{"compound": "a-InGaZnO (In:Ga:Zn = 1:3:2)", "system": "O atom (bonded to 1 In, 1 Ga and 1 Zn at 1.83 to 2.16 Å), undefected host, quenched structure no. 2", "method": "r2SCAN with semicore states", "remark": "such values missed their lab check; a learned potential made the glass", "¹⁷O quadrupole coupling constant (C_Q) [MHz]": 4.67}
{"compound": "bixbyite In2O3", "space_group": "Ia-3", "system": "S on O's site, neutral, 1e20 defects/cm³", "method": "HSE06 (partly with r2SCAN force constants) + T-matrix and Boltzmann transport", "remark": "the same calculation in r2SCAN missed its lab check", "reduction in lattice thermal conductivity at 300 K [%]": 9.3, "additional thermal resistivity at 300 K [m K/kW]": 8.1}
{"compound": "thermal ALD cycle MoI4 / purge / (CH3)2NNH2 / purge for Mo on Mo(110)", "system": "doses: 10 Pa for 2 s then 100 Pa for 10 s, with 5 s purges", "method": "a mean-field microkinetic model on r2SCAN+rVV10//rev-vdW-DF2 (worse than guessing on published processes)", "remark": "this model missed its lab check; saturation is unsure, as dense layers rebuild the surface; no growth of Mo, with solid C favoured; that may be false, as this functional puts deposition too far uphill; not yet steady", "net Mo GPC at 300 °C [atoms/nm²]": 0.013}
{"compound": "the gas-phase dissociative electron attachment e⁻ + MoO2(NMe2)2 → MoO2(NMe2)⁻ + NMe2", "method": "r2SCAN-D4//ωB97X-D3(BJ)", "remark": "not checked against measurements", "thermochemical onset at 0 K [eV]": 1.95}